{"compound": "RbAlIn2Cl6", "space_group": "No. 146", "method": "PBEsol", "remark": "without LO-TO splitting", "top optical phonon [cm-1]": 327}
{"compound": "ScMo5", "space_group": "No. 12", "system": "+1.5% biaxial strain in the (001) plane, other dimensions held", "method": "PBEsol", "remark": "without LO-TO splitting", "top optical phonon [cm-1]": 281}